| formula | space group | system | observed | theory | remark | result |
|---|---|---|---|---|---|---|
| SnGeTe2 | Cm | (010) surface, 6.5 Å film | - | HSE06 hybrid DFT | - | IP 4.67 eV |
| cadmium manganese chloride (CdMnCl4) | - | ultrathin sheet | - | WC | - | largest local magnetic moment (spin contribution) 4.375 μB |
| hafnium tungsten carbide (HfWC) | P3m1, trigonal | (11-20) face, 7.7 Å thick | - | DFT (PBEsol) | - | surface energy σ 3.23 J/m^2 |
| Nb-V compound NbV | Cmmm, orthorhombic | (100) face, 6.4 Å thick | - | DFT (PBE) | - | nearest-neighbor distance averaged over all atoms 2.582 Å; distance between the top and bottom atomic planes of the slab 4.737 Å; shortest interatomic distance 2.491 Å |
| Sn2HfGeSi2N8 | Pm, monoclinic | - | - | DFT (PBEsol) | doubtful: the cell and its end members may not have kept one structure | enthalpy of mixing ΔH_mix from the Pm end members Sn3GeSi2N8 and Hf3GeSi2N8 3.514 meV per atom |
| ZrTi5N6 | C2/m | - | - | PET-OMat-S (machine-learned potential) | - | minimum optical phonon frequency ω_min at the Γ point (imaginary modes negative) 141.5 cm-1 |
| (111) fcc elemental tin surface | - | 8.4 Å thick | bulk Sn (α): band gap 0.0 eV (300 K, direct) | WC | - | calculated energy band gap 0.00 eV |
| manganese zinc sulfide (MnZnS2) | P4/mmm, tetragonal | (110) face, 4.9 Å thick | - | PET-OMat-S (machine-learned potential) | - | surface energy σ 0.19 J/m^2 |